Computed values

At the HSE06 on r2SCAN geometries level, an In atom (bonded to 5 O; to 4 O without the defect; 2.05 Å from the defect) at an O vacancy holding one H (charge +1; as H on metal; the missing O was bonded to 1 In and 2 Ga; nearest metals Ga at 2.0 Å, In at 2.1 Å, Ga at 2.2 Å, Ga at 3.1 Å and In at 3.6 Å) in amorphous mixed oxide of indium, gallium and zinc in the atomic proportions 1:4:1 (remark: such values missed their lab check, which had only other elements; a learned potential made the glass) shows a ¹¹⁵In NQCC (C_Q) of 105 MHz.

At the r2SCAN with semicore states level, an In atom (bonded to 5 O at 2.06 to 2.22 Å) in a-InZnO (In:Zn = 2:1) (no defects, quench #8) (remark: such values missed their lab check, which had only other elements; a learned potential made the glass) shows a ¹¹⁵In NQCC (C_Q) of 259 MHz.